When Zr on Mo's site beside O on S's site in free-standing monolayer 2H-MoS2 is calculated with HSE06 (remark: such sites, shapes and spins missed their lab check), the nearest-neighbor distance of the O atom (to Mo) in the -1 charge state is 2.04 Å, the Bader net charge on oxygen in charge state -1 is -1.15 e, the spin magnetic moment per supercell, charge state -2 is 0.0 Bohr magnetons, the nearest-neighbor distance of the Zr atom (to O) in the -2 charge state is 2.11 Å, the Bader net charge on zirconium in charge state -2 is 1.99 e and the nearest-neighbor distance of the O atom (to Mo) in the -2 charge state is 2.03 Å.